LDA gives a (110)-oriented slab of scandium monosulfide (roughly 9 Å in thickness, outermost Sc sites occupied by La) a density of states within about 0.2 eV of the Fermi energy of 0.723 states/eV per atom. r2SCAN gives a (001)-oriented slab of AuGa (roughly 9 Å in thickness, outermost Ga sites occupied by La) a calculated band gap of 0.00 eV. PBE gives titanium substituting for hafnium in HfZr3CN3 [Pmmm] (1 in every 4 substituted) a density of states within about 0.4 eV of the Fermi energy of 0.313 states/eV per atom. PBEsol predicts that a neutral carbon interstitial in YC6 [P63/mmc] (periodic cell with 42 atoms) has a density of states within about 0.4 eV of the Fermi energy of 0.202 states/eV per atom. r2SCAN predicts that neutral phosphorus on the arsenic site (next to 4 In) in In5AlP4As2 [P3m1] (periodic cell with 36 atoms) has a mean outward displacement of first-shell atoms from the defect site of -0.062 Å and a maximum host-atom displacement Δr_max of 0.068 Å. rVV10 gives a free-standing 2D crystal of 1T-tin(IV) sulfide (layer count 2) an average nearest-neighbor distance of 2.621 Å, a thickness between the outermost atoms of 8.837 Å and an average interlayer distance d of 5.852 Å. LDA gives a neutral Ge vacancy in simple cubic Ge [Pm-3m] (32-atom cell, from the pure elements) (remark: doubtful) a formation energy E_f of 0.67 eV. In experiments on Ge (Fd-3m), the vacancy formation energy is 2 eV (from quenched-in acceptor attributed to vacancy, quenching). rSCAN gives Sr2HfRuO6 [I4/m] a net magnetization of 0.20 μ_B/atom.